* H-saturated Si(100)-(2×1) dimer surface, one H per dimer atom, reaction Si-H* + InMe3 → Si-InMe2* + CH4 (ligand exchange on a hydrogen-ended surface), cell cross-section 1.18 nm² parallel to the surface: r2SCAN+rVV10 (remark: not checked against measurements) activation barrier relative to the adsorbed state 1.02 eV, transition-state energy relative to the separated reactants 0.54 eV, barrier for the back reaction of the adsorbed products 1.96 eV, overall kinetic barrier for reaction and desorption (largest cumulative climb between any state and a later one) 1.02 eV
* low-cristobalite SiO2(101) carrying 4.9 single silanol (≡Si–OH) sites per nm², etch step (*CH2)SiF2(CH3) + HF(g) → *CH3 + SiF3(CH3)(g) (HF breaking the last Si-C back bond), computational cell spanning 1.63 nm² in the surface plane: HSE06-D3(BJ)//r2SCAN+rVV10 (remark: r2SCAN+rVV10 missed its lab check on barriers) activation barrier relative to the adsorbed reactants 1.98 eV, transition-state energy relative to the separated reactants 1.38 eV, transition-state energy relative to the adsorbed products 2.79 eV
* β-Si3N4(0001) with 6.0 surface NH2 and 6.0 surface NH species per square nanometre, reaction N-H* + WCl5 → N-WCl4* + HCl (first ligand exchange), cell cross-section 1.50 nm² parallel to the surface: r2SCAN+rVV10 (remark: this method missed its lab check on barriers; a lower path may exist) reaction barrier starting from an intermediate, E_act 0.53 eV, transition-state energy relative to the separated reactants -1.06 eV, Eb,rev from an intermediate state 0.31 eV
* bare Mo(110), reaction C6H17N2Si* + H2O → SiMe2(NMe2)2 + OH* at a full inhibitor layer of bis(dimethylamino)dimethylsilane (bound by SiMe2(NMe2)2 → SiC6H17N2* + ½ H2; 2.0 per nm²), 1.54 nm² cell: RPBE//r2SCAN+rVV10 (remark: r2SCAN+rVV10 missed its lab check on layers' densities and losses; includes a rearrangement of the surface) activation energy from the adsorbed state 0.48 eV
* amorphous Al2O3 with 7.2 OH per nm², carrying the product of Mo(cht)(CO)3 → Mo(cht)(CO)2* + CO, reaction Mo(cht)(CO)2* + H2 → Mo(cht)(CO)(H2)* + CO, cell footprint 1.11 nm²: HSE06-D3(BJ)//r2SCAN+rVV10 (remark: not checked against measurements; one patch of a glass that a learned potential made; the ligand could probably leave far faster unaided; the slab has a lower form) activation energy from the adsorbed state 1.83 eV, transition-state energy relative to the separated reactants 1.68 eV
* dimerized Si0.5Ge0.5(100) with OH at the Si end and H at the Ge end of each dimer, on alternating sides of the row, etch step (*Ge)(*GeH)(*Si)Si(OH) + HCl(g) → (*Ge)(*GeH)SiCl(OH) + *SiH (HCl breaking the Si-Si back bond), scission of the 2.36 Å bond at the Si center initially coordinated by one O (1.66 Å), one Si (2.36 Å) and two Ge (2.40, 2.47 Å), 1.22 nm² cell: RPBE//r2SCAN+rVV10 (remark: r2SCAN+rVV10 missed its lab check on barriers; a lower path may exist; one random arrangement of the alloy) activation barrier relative to the adsorbed reactants 1.59 eV, transition-state energy relative to the separated reactants 1.44 eV, Ea (reverse) 1.49 eV